With PBEsol, we obtain for LaPPt (I41md) a K0 of 131 GPa. With PBEsol, we obtain for CaClNSr (P-3m1) a K0 of 58 GPa. Calculations on BMg3N3 (P4/mmm) with PET-MAD-S 1.6 (machine-learned potential) yield a K0 of 118 GPa. Calculations on Al2Ga4InP4Sb3 (Cm) with PET-OMat-S+D3(BJ) (machine-learned potential) yield a K0 of 63 GPa. With MACE-MPA-0 (machine-learned potential), we obtain for Cu4W (I4/m) (remark: doubtful: it relaxed to a cell whose proportions differ from the given one's by over 8%) a K0 of 178 GPa. Calculations on Sr4PdPt3As4 (C2) with PBEsol yield a K0 of 85 GPa. With rVV10, we obtain for Se3Si2 (R-3m) a K0 of 41 GPa. With PBEsol, we obtain for AsP2Ta3 (P-6m2) a K0 of 206 GPa. Calculations on HfHgCu4 (F-43m) with HSE06 yield a K0 of 137 GPa. With MACE-MPA-0 (machine-learned potential), we obtain for Al2Hg2Sr (I4/mmm) a K0 of 53 GPa. With PBEsol, we obtain for HfTi3Ga4Sb4 (I4mm) a K0 of 100 GPa. Calculations on In3Ga2AlN6 (P3m1) with GFN1-xTB (tight binding) yield a K0 of 87 GPa. Calculations on BiF4O4P3 (P1) with HSE06+D3(BJ) yield a K0 of 19 GPa. Calculations on AgAl2Cu (Cmme) with PBEsol yield a K0 of 112 GPa. Calculations on AlInTe2 (I4/mcm) with PBEsol yield a K0 of 29 GPa. With EAM (force field), we obtain for PtTa4 (Fmmm) (remark: doubtful: it relaxed to a cell whose proportions differ from the given one's by over 8%) a K0 of 194 GPa.